compound; symmetry; method; result
CuNb2Se4S2; C2/m; r²SCAN+rVV10; "Drude plasma frequency 1.75 eV; rms Fermi velocity ⟨v_F²⟩^(1/2) 2.77 ×10⁵ m/s; ρλ 62.3 ×10⁻¹⁶ Ω m²; minimum unscreened plasma frequency 0.45 eV; maximum plasma frequency 2.84 eV; ρ0λ along the best axis 27.9 ×10⁻¹⁶ Ω m²"
monoclinic Ba6AsN; C2/m, #12; r²SCAN+rVV10; "Drude plasma frequency 0.66 eV; rms Fermi velocity ⟨v_F²⟩^(1/2) 2.28 ×10⁵ m/s; ρλ 271 ×10⁻¹⁶ Ω m²; minimum unscreened plasma frequency 0.43 eV; maximum plasma frequency 0.77 eV; ρ0λ along the best axis 209 ×10⁻¹⁶ Ω m²"
monoclinic Ba8Rh2Pd; C2/m, #12; r2SCAN; "Drude plasma frequency 2.06 eV; rms Fermi velocity ⟨v_F²⟩^(1/2) 3.39 ×10⁵ m/s; ρλ 42.3 ×10⁻¹⁶ Ω m²; minimum unscreened plasma frequency 2.00 eV; maximum plasma frequency 2.13 eV; ρ0λ along the best axis 39.6 ×10⁻¹⁶ Ω m²"
LaO; I-43m; r²SCAN+rVV10; "Drude plasma frequency 1.41 eV; rms Fermi velocity ⟨v_F²⟩^(1/2) 2.33 ×10⁵ m/s; ρλ 59.0 ×10⁻¹⁶ Ω m²"
Ba2Sr2Mg3; R-3m; r2SCAN; "Drude plasma frequency 1.68 eV; rms Fermi velocity ⟨v_F²⟩^(1/2) 2.48 ×10⁵ m/s; ρλ 47.0 ×10⁻¹⁶ Ω m²; minimum unscreened plasma frequency 1.50 eV; maximum plasma frequency 1.76 eV; ρ0λ along the best axis 43.1 ×10⁻¹⁶ Ω m²"
monoclinic Y4PtBi; P21/m, #11; r2SCAN; "Drude plasma frequency 0.89 eV; rms Fermi velocity ⟨v_F²⟩^(1/2) 1.59 ×10⁵ m/s; ρλ 112 ×10⁻¹⁶ Ω m²; minimum unscreened plasma frequency 0.65 eV; maximum plasma frequency 1.14 eV; ρ0λ along the best axis 79.0 ×10⁻¹⁶ Ω m²"
orthorhombic Y2ZrNi2; Immm, #71; r2SCAN; "Drude plasma frequency 3.08 eV; rms Fermi velocity ⟨v_F²⟩^(1/2) 2.85 ×10⁵ m/s; ρλ 16.5 ×10⁻¹⁶ Ω m²; minimum unscreened plasma frequency 2.22 eV; maximum plasma frequency 3.58 eV; ρ0λ along the best axis 13.6 ×10⁻¹⁶ Ω m²"
orthorhombic CaYB; Cmcm, #63; r2SCAN; "Drude plasma frequency 2.30 eV; rms Fermi velocity ⟨v_F²⟩^(1/2) 3.10 ×10⁵ m/s; ρλ 35.2 ×10⁻¹⁶ Ω m²; minimum unscreened plasma frequency 0.66 eV; maximum plasma frequency 3.47 eV; ρ0λ along the best axis 17.2 ×10⁻¹⁶ Ω m²"
orthorhombic Y3AlO; Cmcm, #63; r2SCAN; "Drude plasma frequency 2.79 eV; rms Fermi velocity ⟨v_F²⟩^(1/2) 3.81 ×10⁵ m/s; ρλ 26.0 ×10⁻¹⁶ Ω m²; minimum unscreened plasma frequency 0.78 eV; maximum plasma frequency 4.39 eV; ρ0λ along the best axis 11.1 ×10⁻¹⁶ Ω m²"
orthorhombic Ba2As; Cmce, #64; r²SCAN+rVV10; "Drude plasma frequency 0.79 eV; rms Fermi velocity ⟨v_F²⟩^(1/2) 2.54 ×10⁵ m/s; ρλ 228 ×10⁻¹⁶ Ω m²; minimum unscreened plasma frequency 0.24 eV; maximum plasma frequency 1.29 eV; ρ0λ along the best axis 94.7 ×10⁻¹⁶ Ω m²"
La2GeSi; C2/m; r2SCAN; "Drude plasma frequency 2.43 eV; rms Fermi velocity ⟨v_F²⟩^(1/2) 3.18 ×10⁵ m/s; ρλ 28.0 ×10⁻¹⁶ Ω m²; minimum unscreened plasma frequency 2.23 eV; maximum plasma frequency 2.69 eV; ρ0λ along the best axis 23.8 ×10⁻¹⁶ Ω m²"
tetragonal Ca4Ag; I-42d, #122; r2SCAN; "Drude plasma frequency 2.63 eV; rms Fermi velocity ⟨v_F²⟩^(1/2) 3.56 ×10⁵ m/s; ρλ 27.1 ×10⁻¹⁶ Ω m²; minimum unscreened plasma frequency 2.48 eV; maximum plasma frequency 2.90 eV; ρ0λ along the best axis 22.6 ×10⁻¹⁶ Ω m²"
MnFe2Al3; Pmmm; r2SCAN; "Drude plasma frequency 2.77 eV; rms Fermi velocity ⟨v_F²⟩^(1/2) 3.17 ×10⁵ m/s; ρλ 22.5 ×10⁻¹⁶ Ω m²; minimum unscreened plasma frequency 2.60 eV; maximum plasma frequency 3.03 eV; ρ0λ along the best axis 19.6 ×10⁻¹⁶ Ω m²"
monoclinic Ba4IrPd; C2/c, #15; r²SCAN+rVV10; "Drude plasma frequency 1.45 eV; rms Fermi velocity ⟨v_F²⟩^(1/2) 2.54 ×10⁵ m/s; ρλ 66.5 ×10⁻¹⁶ Ω m²; minimum unscreened plasma frequency 1.16 eV; maximum plasma frequency 1.69 eV; ρ0λ along the best axis 51.8 ×10⁻¹⁶ Ω m²"
tetragonal Ba2SrGa; P4/mmm, #123; r2SCAN; "Drude plasma frequency 2.31 eV; rms Fermi velocity ⟨v_F²⟩^(1/2) 4.03 ×10⁵ m/s; ρλ 40.7 ×10⁻¹⁶ Ω m²; minimum unscreened plasma frequency 0.52 eV; maximum plasma frequency 2.81 eV; ρ0λ along the best axis 27.7 ×10⁻¹⁶ Ω m²"
Ba6IrO2; C2/m; r²SCAN+rVV10; "Drude plasma frequency 1.14 eV; rms Fermi velocity ⟨v_F²⟩^(1/2) 2.04 ×10⁵ m/s; ρλ 95.2 ×10⁻¹⁶ Ω m²; minimum unscreened plasma frequency 0.36 eV; maximum plasma frequency 1.68 eV; ρ0λ along the best axis 54.0 ×10⁻¹⁶ Ω m²"
tetragonal ScHfZn2; P4/mmm, #123; r2SCAN; "Drude plasma frequency 3.50 eV; rms Fermi velocity ⟨v_F²⟩^(1/2) 3.68 ×10⁵ m/s; ρλ 16.2 ×10⁻¹⁶ Ω m²; minimum unscreened plasma frequency 3.29 eV; maximum plasma frequency 3.61 eV; ρ0λ along the best axis 15.4 ×10⁻¹⁶ Ω m²"
tetragonal Sr2Zn; I4/mmm, #139; r2SCAN; "Drude plasma frequency 3.39 eV; rms Fermi velocity ⟨v_F²⟩^(1/2) 5.94 ×10⁵ m/s; ρλ 27.6 ×10⁻¹⁶ Ω m²; minimum unscreened plasma frequency 3.20 eV; maximum plasma frequency 3.48 eV; ρ0λ along the best axis 24.3 ×10⁻¹⁶ Ω m²"
tetragonal Sr2Ga; I4/mmm, #139; r²SCAN+rVV10; "Drude plasma frequency 2.93 eV; rms Fermi velocity ⟨v_F²⟩^(1/2) 5.31 ×10⁵ m/s; ρλ 33.3 ×10⁻¹⁶ Ω m²; minimum unscreened plasma frequency 2.63 eV; maximum plasma frequency 3.08 eV; ρ0λ along the best axis 29.6 ×10⁻¹⁶ Ω m²"
monoclinic La3PN; P21/m, #11; r²SCAN+rVV10; "Drude plasma frequency 1.17 eV; rms Fermi velocity ⟨v_F²⟩^(1/2) 2.01 ×10⁵ m/s; ρλ 78.3 ×10⁻¹⁶ Ω m²; minimum unscreened plasma frequency 0.70 eV; maximum plasma frequency 1.35 eV; ρ0λ along the best axis 54.4 ×10⁻¹⁶ Ω m²"
Ba6RhN; C2/m; r²SCAN+rVV10; "Drude plasma frequency 1.21 eV; rms Fermi velocity ⟨v_F²⟩^(1/2) 2.13 ×10⁵ m/s; ρλ 76.6 ×10⁻¹⁶ Ω m²; minimum unscreened plasma frequency 0.88 eV; maximum plasma frequency 1.49 eV; ρ0λ along the best axis 54.2 ×10⁻¹⁶ Ω m²"
Ba2SrIn; P4/mmm; r2SCAN; "Drude plasma frequency 2.38 eV; rms Fermi velocity ⟨v_F²⟩^(1/2) 3.99 ×10⁵ m/s; ρλ 38.4 ×10⁻¹⁶ Ω m²; minimum unscreened plasma frequency 1.45 eV; maximum plasma frequency 2.72 eV; ρ0λ along the best axis 29.4 ×10⁻¹⁶ Ω m²"
tetragonal CuAlOTe; P4/nmm, #129; r2SCAN; "Drude plasma frequency 4.74 eV; rms Fermi velocity ⟨v_F²⟩^(1/2) 7.79 ×10⁵ m/s; ρλ 17.6 ×10⁻¹⁶ Ω m²; minimum unscreened plasma frequency 0.54 eV; maximum plasma frequency 5.80 eV; ρ0λ along the best axis 11.8 ×10⁻¹⁶ Ω m²"
monoclinic Fe3Ga2; C2/m, #12; r2SCAN; "Drude plasma frequency 6.20 eV; rms Fermi velocity ⟨v_F²⟩^(1/2) 6.20 ×10⁵ m/s; ρλ 10.2 ×10⁻¹⁶ Ω m²; minimum unscreened plasma frequency 5.55 eV; maximum plasma frequency 6.57 eV; ρ0λ along the best axis 9.35 ×10⁻¹⁶ Ω m²"